Calculated properties

| crystal | space group | system | method | remark | result |
|---|---|---|---|---|---|
| Bi₂GeRh₃ | Cm, No. 8 | Pb on the Bi site, 1-in-12 replacement | SG4 | doubtful: it includes the strain energy of another functional's geometry | substitution energy E_sub 0.31 eV |
| AuPt₄ | I4/m, No. 87 | (101) face, 10.0 Å thick layer | optPBE-vdW | - | electronic density of states near the Fermi level (within about 0.2 eV) 1.535 states/eV per atom |
| aluminum tetraoxycarbide | Cmc2₁, No. 36 | Pb on the Al site (site 3 of 3), 6.25% Pb substitution | N12 | - | total spin magnetic moment of the cell 1 μ_B; max. atomic spin moment ms 0.256 μ_B |
| Ga₂MoTi₂ | P4/mbm, No. 127 | (100) face, 13.5 Å thick layer | vdW-DF-cx | doubtful: it includes the strain energy of another functional's geometry | surface formation energy 2.53 J m-2 |
| Mg4Bi3 | I-43d | neutral Bi vacancy, 28-atom cell | r²SCAN | - | electronic density of states near the Fermi level (within about 0.4 eV) 0.281 states/eV per atom |
| AgLi₅S₆Se₂V₂ | Cm, No. 8 | - | LDA | - | electron effective mass m* 2.09 m_e |
| GaGeMn | P4/nmm, No. 129 | As on the Ga site, 1-in-8 replacement | TM | - | electronic density of states near the Fermi level (within about 0.4 eV) 0.445 states/eV per atom; spin polarisation of the electronic states near the Fermi level -37.97 %; total spin magnetic moment of the cell 11.44 μ_B; max. atomic spin moment ms 1.759 μ_B |
| C₅Hf₃NbV | Imm2, No. 44 | - | PET-MAD-S 1.6 (machine-learned potential) | - | lowest ω_opt(Γ) (< 0 if imaginary) 88.83 cm⁻¹ |